Computed values

HSE06 on r²SCAN geometries run on glassy Ga2O3, O atom (bonded to 3 Ga at 1.84 to 1.93 Å) (the lower in coupling of 2 such), quenched sample no. 7, free of defects (remark: such values missed their lab check; a learned potential made the glass) finished: ¹⁷O quadrupole coupling C_Q (eQV_zz/h) = 5.50 MHz
DFT-r2SCAN run on reduced-density amorphous InGaZnO4 (ρ = 4.75 g cm⁻³), O atom (bonded to 1 In, 1 Ga and 2 Zn; 3.44 Å from the defect) at an O vacancy with one H 4.3 Å away (charge +1; as H on metal; the missing O was bonded to 2 In and 1 Ga; the metals nearest to the vacant site are Ga at 1.9 Å, In at 2.4 Å, In at 2.9 Å, Zn at 3.3 Å and Zn at 4.0 Å) (remark: such values missed their lab check; a learned potential made the glass) finished: ¹⁷O quadrupole coupling C_Q (eQV_zz/h) = -1.68 MHz, asymmetry parameter of the nuclear quadrupole interaction = 0.47
HSE06 on r²SCAN geometries run on a-In-Zn-O (cation ratio In:Zn = 5:1), O atom (bonded to 2 In and 2 Zn at 2.01 to 2.09 Å), quenched sample no. 3, free of defects (remark: such values missed their lab check; a learned potential made the glass) finished: ¹⁷O quadrupole coupling C_Q (eQV_zz/h) = 3.32 MHz
DFT-r2SCAN run on amorphous In-Ga oxide (In:Ga = 1:2), O atom (bonded to 1 In and 2 Ga; 2.72 Å from the defect) at interstitial H (charge -1; as H on metal; nearest metals Ga at 1.6 Å, Ga at 2.2 Å, Ga at 2.6 Å, In at 2.8 Å and Ga at 3.1 Å) (remark: such values missed their lab check; a learned potential made the glass; usually not the lowest form at this charge) finished: ¹⁷O quadrupole coupling C_Q (eQV_zz/h) = -4.68 MHz, asymmetry parameter of the nuclear quadrupole interaction = 0.68
DFT-r2SCAN run on amorphous Ga-Zn oxide (Ga:Zn = 2:1), O atom (bonded to 2 Ga and 1 Zn; 2.69 Å from the defect) at an O vacancy holding two H (charge 0; as two H on metals; the missing O was bonded to 2 Ga and 2 Zn; nearest metals Ga at 2.2 Å, Ga at 2.4 Å, Zn at 2.5 Å, Zn at 2.6 Å and Ga at 3.6 Å) (remark: such values missed their lab check; a learned potential made the glass) finished: ¹⁷O quadrupole coupling C_Q (eQV_zz/h) = 5.52 MHz, asymmetry parameter of the nuclear quadrupole interaction = 0.25
LAK on r²SCAN geometries run on a-Ga-Zn-O (cation ratio Ga:Zn = 1:5), O atom (bonded to 1 Ga and 2 Zn; 2.77 Å from the defect) at an O vacancy with one H 2.3 Å away (charge -1; as H on metal; the missing O was bonded to 1 Ga and 3 Zn; the metals nearest to the vacant site are Zn at 1.3 Å, Ga at 1.5 Å, Zn at 2.0 Å, Zn at 2.4 Å and Zn at 3.5 Å) (remark: such values missed their lab check; a learned potential made the glass; metals trap two of the electrons, and in HSE06 such forms are almost never as stable as charge +1) finished: ¹⁷O quadrupole coupling C_Q (eQV_zz/h) = 4.23 MHz
DFT-r2SCAN run on a-In-Ga-O (cation ratio In:Ga = 3:1), O atom (bonded to 3 In and 1 Ga; 3.33 Å from the defect) at interstitial H (charge -1; as a hydroxyl; nearest metals In at 2.6 Å, In at 2.6 Å, In at 2.7 Å, In at 2.7 Å and In at 3.1 Å) (remark: such values missed their lab check; a learned potential made the glass; metals trap two of the electrons, and in HSE06 such forms are almost never as stable as charge +1; includes a lasting rearrangement of the glass) finished: ¹⁷O quadrupole coupling C_Q (eQV_zz/h) = 2.09 MHz, asymmetry parameter of the nuclear quadrupole interaction = 0.71
HSE06 on r²SCAN geometries run on a-In-Zn-O (cation ratio In:Zn = 2:1), O atom (bonded to 2 In and 2 Zn at 1.97 to 2.35 Å), quenched sample no. 5, free of defects (remark: such values missed their lab check; a learned potential made the glass) finished: ¹⁷O quadrupole coupling C_Q (eQV_zz/h) = 4.44 MHz
DFT-r2SCAN run on amorphous In-Ga oxide (In:Ga = 1:5), O atom (bonded to 3 Ga at 1.84 to 1.97 Å), defect-free, quenched sample 3 (remark: such values missed their lab check; a learned potential made the glass) finished: ¹⁷O quadrupole coupling C_Q (eQV_zz/h) = 5.26 MHz, asymmetry parameter of the nuclear quadrupole interaction = 0.64
DFT-r2SCAN run on a-Ga-Zn-O (cation ratio Ga:Zn = 1:2), O atom (bonded to 2 Ga and 1 Zn; to 2 Ga and 2 Zn without the defect; 2.12 Å from the defect) at interstitial H (charge -1; as a hydroxyl; nearest metals Ga at 2.5 Å, Zn at 2.6 Å, Ga at 2.7 Å, Zn at 2.7 Å and Zn at 2.7 Å) (remark: such values missed their lab check; a learned potential made the glass; metals trap two of the electrons, and in HSE06 such forms are almost never as stable as charge +1) finished: ¹⁷O quadrupole coupling C_Q (eQV_zz/h) = 4.20 MHz, asymmetry parameter of the nuclear quadrupole interaction = 0.81
HSE06 on r²SCAN geometries run on a-In-Ga-O (cation ratio In:Ga = 2:1), O atom (bonded to 3 In and 1 Ga at 1.88 to 2.55 Å), quenched sample no. 7, free of defects (remark: such values missed their lab check; a learned potential made the glass) finished: ¹⁷O quadrupole coupling C_Q (eQV_zz/h) = -2.97 MHz
HSE06 on r²SCAN geometries run on amorphous indium gallium zinc oxide with an atomic ratio of In:Ga:Zn = 3:1:1, O atom (bonded to 2 In and 1 Ga at 1.97 to 2.28 Å), quenched sample no. 5, free of defects (remark: such values missed their lab check; a learned potential made the glass) finished: ¹⁷O quadrupole coupling C_Q (eQV_zz/h) = -4.27 MHz
LAK on r²SCAN geometries run on amorphous indium gallium zinc oxide with an atomic ratio of In:Ga:Zn = 1:3:6, O atom (bonded to 1 Ga and 2 Zn; to 1 Ga and 3 Zn without the defect; 3.13 Å from the defect) at interstitial H (charge +1; as a hydroxyl; nearest metals Zn at 2.3 Å, Zn at 2.4 Å, Zn at 2.5 Å, Zn at 2.6 Å and In at 2.8 Å) (remark: such values missed their lab check; a learned potential made the glass; includes a lasting rearrangement of the glass; the sign means little, as η is near 1) finished: ¹⁷O quadrupole coupling C_Q (eQV_zz/h) = -4.14 MHz
LAK on r²SCAN geometries run on a-Ga-Zn-O (cation ratio Ga:Zn = 5:1), O atom (bonded to 3 Ga and 1 Zn; to 2 Ga and 1 Zn without the defect; 3.84 Å from the defect) at interstitial H (charge +1; as a hydroxyl; nearest metals Ga at 2.3 Å, Ga at 2.4 Å, Ga at 2.7 Å, Ga at 2.9 Å and Ga at 3.0 Å) (remark: such values missed their lab check; a learned potential made the glass) finished: ¹⁷O quadrupole coupling C_Q (eQV_zz/h) = 3.62 MHz
DFT-r2SCAN run on a-Ga-Zn-O (cation ratio Ga:Zn = 1:1), O atom (bonded to 1 Ga and 3 Zn; 2.90 Å from the defect) at interstitial H (charge -1; as a hydroxyl; nearest metals Ga at 2.4 Å, Zn at 2.5 Å, Zn at 2.5 Å, Ga at 2.8 Å and Ga at 3.0 Å) (remark: such values missed their lab check; a learned potential made the glass; metals trap two of the electrons; the sign means little, as η is near 1) finished: ¹⁷O quadrupole coupling C_Q (eQV_zz/h) = -2.28 MHz, asymmetry parameter of the nuclear quadrupole interaction = 0.91
HSE06 on r²SCAN geometries run on amorphous indium gallium zinc oxide with an atomic ratio of In:Ga:Zn = 4:1:1, O atom (bonded to 2 In and 1 Ga at 1.82 to 2.22 Å), quenched sample no. 7, free of defects (remark: such values missed their lab check; a learned potential made the glass) finished: ¹⁷O quadrupole coupling C_Q (eQV_zz/h) = 4.94 MHz
LAK on r²SCAN geometries run on a-In-Zn-O (cation ratio In:Zn = 1:3), O atom (bonded to 4 Zn; 2.96 Å from the defect) at interstitial H (charge -1; as a hydroxyl; nearest metals Zn at 2.4 Å, Zn at 2.4 Å, Zn at 2.7 Å, Zn at 2.8 Å and Zn at 2.9 Å) (remark: such values missed their lab check; a learned potential made the glass; it may ionize in a larger cell; metals trap two of the electrons, and in HSE06 such forms are almost never as stable as charge +1; includes a lasting rearrangement of the glass) finished: ¹⁷O quadrupole coupling C_Q (eQV_zz/h) = -2.07 MHz
DFT-r2SCAN run on amorphous indium gallium zinc oxide with an atomic ratio of In:Ga:Zn = 10:1:1, O atom (bonded to 4 In at 2.09 to 2.33 Å), quenched sample no. 5, free of defects (remark: such values missed their lab check; a learned potential made the glass) finished: ¹⁷O quadrupole coupling C_Q (eQV_zz/h) = -2.28 MHz, asymmetry parameter of the nuclear quadrupole interaction = 0.83
LAK on r²SCAN geometries run on amorphous indium gallium zinc oxide with an atomic ratio of In:Ga:Zn = 2:1:3, O atom (bonded to 1 In, 1 Ga and 2 Zn; 3.58 Å from the defect) at an O vacancy holding one H (charge -1; as H on metal; the missing O was bonded to 2 In and 2 Zn; nearest metals Zn at 1.5 Å, In at 1.7 Å, Zn at 2.1 Å, In at 2.5 Å and In at 3.5 Å) (remark: such values missed their lab check; a learned potential made the glass; it may ionize in a larger cell; metals trap two of the electrons, and in HSE06 such forms are almost never as stable as charge +1) finished: ¹⁷O quadrupole coupling C_Q (eQV_zz/h) = 2.52 MHz
HSE06 on r²SCAN geometries run on glassy In2O3, O atom (bonded to 3 In; 3.47 Å from the defect) at interstitial H (charge -1; as a hydroxyl; nearest metals In at 2.6 Å, In at 2.7 Å, In at 2.9 Å, In at 3.2 Å and In at 3.2 Å) (remark: such values missed their lab check; a learned potential made the glass; metals trap two of the electrons, and in HSE06 such forms are almost never as stable as charge +1; includes a lasting rearrangement of the glass) finished: ¹⁷O quadrupole coupling C_Q (eQV_zz/h) = 4.27 MHz
DFT-r2SCAN run on amorphous indium gallium zinc oxide with an atomic ratio of In:Ga:Zn = 5:1:6, O atom (bonded to 4 Zn; 2.91 Å from the defect) at an O vacancy with one H 2.5 Å away (charge -1; as H on metal; the missing O was bonded to 2 In and 2 Zn; the metals nearest to the vacant site are In at 1.6 Å, In at 1.9 Å, In at 2.5 Å, Zn at 2.5 Å and Zn at 2.8 Å) (remark: such values missed their lab check; a learned potential made the glass; it may ionize in a larger cell; metals trap two of the electrons, and in HSE06 such forms are almost never as stable as charge +1; includes a lasting rearrangement of the glass) finished: ¹⁷O quadrupole coupling C_Q (eQV_zz/h) = -1.27 MHz, asymmetry parameter of the nuclear quadrupole interaction = 0.48
LAK on r²SCAN geometries run on amorphous indium gallium zinc oxide with an atomic ratio of In:Ga:Zn = 2:3:1, O atom (bonded to 1 In, 1 Ga and 1 Zn; 3.18 Å from the defect) at interstitial H (charge -1; as a hydroxyl; nearest metals Ga at 2.3 Å, Ga at 2.3 Å, Ga at 2.7 Å, In at 2.8 Å and In at 2.9 Å) (remark: such values missed their lab check; a learned potential made the glass; metals trap two of the electrons, and in HSE06 such forms are almost never as stable as charge +1) finished: ¹⁷O quadrupole coupling C_Q (eQV_zz/h) = 4.56 MHz
LAK on r²SCAN geometries run on amorphous In-Ga-Zn oxide (In:Ga:Zn = 2:1:2), O atom (bonded to 3 In and 1 Ga; 3.12 Å from the defect) at an O vacancy holding one H (charge -1; as H on metal; the missing O was bonded to 3 In and 1 Ga; nearest metals Ga at 1.8 Å, In at 2.2 Å, In at 2.4 Å, In at 2.5 Å and Ga at 3.4 Å) (remark: such values missed their lab check; a learned potential made the glass; it may ionize in a larger cell; metals trap two of the electrons, and in HSE06 such forms are almost never as stable as charge +1) finished: ¹⁷O quadrupole coupling C_Q (eQV_zz/h) = -1.97 MHz
HSE06 on r²SCAN geometries run on amorphous indium gallium zinc oxide with an atomic ratio of In:Ga:Zn = 1:4:1, O atom (bonded to 1 In and 2 Ga at 1.81 to 2.38 Å), quenched sample no. 8, free of defects (remark: such values missed their lab check; a learned potential made the glass) finished: ¹⁷O quadrupole coupling C_Q (eQV_zz/h) = 4.51 MHz